* orthorhombic BaIr2Sn2 in Cmme, Ge-for-Sn substitution (GeSn) (4-fold site), 1/12 substitution: HSE06 substitution energy E_sub 0.05 eV
* orthorhombic CaTl2O4 in Cmcm, Ba-for-Ca substitution (BaCa), 1/6 substitution: HSE06 substitution energy E_sub 0.88 eV
* orthorhombic La4NiGa3 in Pmm2, Y-for-La substitution (YLa) (9-fold site), 1/16 substitution: HSE06 substitution energy E_sub -0.19 eV
* Ti5Sn3 in P63/mcm, Bi substituting for Ti (8-fold site), 1 in 20: TM (remark: doubtful: it includes the strain energy of another functional's geometry) substitution energy E_sub 3.17 eV
* orthorhombic B4PAs2Sb in Pmm2, N-for-P substitution (NP), 1/8 substitution: HSE06 substitution energy E_sub 2.73 eV
* orthorhombic Ba4PdZn3 in Pmm2, In-for-Zn substitution (InZn) (site 3 of 3), 1/12 substitution: HSE06 substitution energy E_sub -0.58 eV
* monoclinic Sn2Si2Ge3 in Cm, Sb-for-Si substitution (SbSi) (site 2 of 4), 1/12 substitution: BEEF-vdW (remark: doubtful: it includes the strain energy of another functional's geometry) substitution energy E_sub 0.44 eV
* tetragonal MgPt2Al in I4/mmm, In-for-Mg substitution (InMg), 1/8 substitution: r2SCAN substitution energy E_sub 1.52 eV
* orthorhombic ordered Ga0.75Al0.25Sb in C222_1, Sn-for-Sb substitution (SnSb) (next to 4 Ga), 1/16 substitution: PBEsol (remark: doubtful) substitution energy E_sub 0.49 eV
* tetragonal Ba2SrMgO in P4/mmm, Y-for-Ba substitution (YBa), 1/12 substitution: BLYP (remark: doubtful: it includes the strain energy of another functional's geometry) substitution energy E_sub -0.15 eV
* C14 TaCo2 in P6_3/mmc, Sn-for-Co substitution (SnCo) (site 2 of 2), 1/24 substitution: HSE06 (remark: doubtful: it includes the strain energy of another functional's geometry) substitution energy E_sub -0.44 eV
* Ti5Si3 in P63/mcm, Sb substituting for Ti (15-fold site), 1 in 20: HSE06 substitution energy E_sub 2.90 eV
* fergusonite lutetium orthoniobate in C2/c, Bi-for-Nb substitution (BiNb), 1/4 substitution: r²SCAN+D3(BJ)-ATM substitution energy E_sub 7.52 eV
* trigonal Ti2N (dititanium nitride) in P-3m1, Se-for-N substitution (SeN), 1/9 substitution: r2SCAN substitution energy E_sub 4.02 eV
* perovskite calcium metastannate, Fe-for-Sn substitution (FeSn), 1/8 substitution: PBEsol substitution energy E_sub 2.23 eV
* tetragonal NbIr2Rh in P4/mmm, Mo-for-Nb substitution (MoNb), 1/8 substitution: OFR2 (remark: doubtful: it includes the strain energy of another functional's geometry) substitution energy E_sub 1.38 eV
* tetragonal Mg2YPd5 in I4/mmm, Pb-for-Mg substitution (PbMg), 1/8 substitution: r2SCAN substitution energy E_sub 0.95 eV
* rhombohedral CdZn6S7 in R3m, Se-for-S substitution (SeS) (site 4 of 7), 1/21 substitution: PBEsol substitution energy E_sub 0.35 eV
* stibnite Sb2S3 in Pnma, C substituting for S (2-fold site), 1 in 24: r²SCAN+rVV10 substitution energy E_sub 5.06 eV
* cubic VIrCoGa in F-43m, Au-for-Co substitution (Au_{Co}), 1/8 substitution: PET-OMat-S (machine-learned potential) substitution energy E_sub 1.45 eV
* hexagonal Ti2GaN in P6_3/mmc, Bi-for-Ti substitution (BiTi), 1/16 substitution: HSE06 substitution energy E_sub 5.82 eV
* orthorhombic In2Ga3AlAs6 in Pmm2, Sn-for-As substitution (SnAs) (site 4 of 4), 1/12 substitution: PBEsol substitution energy E_sub 1.24 eV
* half-Heusler ZrNiBi, Fe-for-Ni substitution (FeNi), 1/8 substitution: SevenNet-l3i5 (machine-learned potential) substitution energy E_sub 0.13 eV
* Heusler VNi2Ga, Ti-for-vanadium substitution (Ti_{V}), 1/8 substitution: MACE-MPA-0 (machine-learned potential) substitution energy E_sub -1.01 eV